| crystal | symmetry | functional | electron mass (in the ab plane) [m_e] | electron mass (along c) [m_e] |
|---|---|---|---|---|
| Ba3ZrNb4O15 | P4bm | DFT-r2SCAN | 3.8 | 0.56 |